Al1 As1 Ga2 N2 (space group Imm2); MACE-MPA-0 (machine-learned potential) (remark: doubtful: it relaxed to a cell whose proportions differ from the given one's by over 8%); elastic Debye temperature: 397.9 K
Mo8 Nb3 W1 (space group Immm); PBEsol; elastic Debye temperature: 426.8 K
Ca2 O5 W1 (space group C2); PBEsol; elastic Debye temperature: 345.9 K
Au5 Lu3 (space group P-62m); r²SCAN; elastic Debye temperature: 197.9 K